DFT results

MACE-MPA-0 (machine-learned potential) predicts that PdCuSn6 (R-3) has an incompressibility of 51 GPa.

HSE06 predicts that EuNiGa6 (P4/mmm) has a C33 of 150.3 GPa, a C44 of 32.52 GPa, a largest atomic spin magnetic moment of 6.967 μB, a Poisson's ratio (Voigt–Reuss–Hill average) of 0.268, a longitudinal wave velocity of the polycrystalline aggregate of 4.232 km s⁻¹ and an isotropic aggregate VS of 2.383 km s⁻¹.

PBEsol predicts that InGa3Al2N6 (R3) (-2% biaxial strain in the (11-20) plane) has a me* of 0.21 m_0.

PBEsol predicts that hexagonal CaCdPH (P63mc) (-2% biaxial strain in the (0001) plane) has a hole conductivity effective mass (directional harmonic mean) of 0.481 m_0, an energy relative to the unstrained structure of 6.097 meV atom⁻¹ and an average in-plane stress (tensile positive) of -2.635 GPa.

PET-OMat-S (machine-learned potential) predicts that triclinic CsSiS3 (P-1) has a mean atomic volume of 29 Å³/atom.

r2SCAN gives tetragonal MnFeNi4Ga2 (P4/mmm) (+3% uniaxial strain along [001], other dimensions held) a total magnetic moment per atom of 1.1 μB per atom.

PBEsol predicts that monoclinic Al4BAs3Sb2 (Cm) has a calculated direct band gap of 0.622 eV.

PBEsol predicts that cubic InS (Fm-3m) (at 1.5 GPa) has a N(E) within ~0.2 eV of EF of 0.473 states/eV per atom, an average electron speed at the Fermi level of 8.158 10⁵ m/s and a relative enthalpy ΔH vs. the I4/mmm polymorph of 73.21 meV atom⁻¹.

TASK predicts that rhombohedral CSe2 (R-3c) has a calculated band gap of 3.3 eV.

rigid-ion Morse (force field) predicts that monoclinic GeSi3O8 (P2/m) has a mean atomic volume of 9 Å³/atom.

HSE06 predicts that monoclinic Mg2As2O7 (C2/m) (on the lattice of Mg2Ta2O7) has a me* of 0.38 m_0.

rSCAN gives tetragonal NbWMo6 (P4/mmm) an optical reflectance for 589 nm light of 57.95 %, an index of refraction at 589 nm of 3.890, an extinction coefficient at 589 nm of 3.619, an index of refraction at 193 nm of 0.901 and an extinction coefficient at 193 nm of 3.250.